Formula & Space group & Method & Remark & Energy of mixing from AsSeCl and AsTeCl in the C2/m structure [meV/atom] \\
\hline
As$_{4}$Te$_{3}$SeCl$_{4}$ & P1, No. 1 & rVV10 & doubtful: the cell and its end members may not have kept one structure & 3.217 \\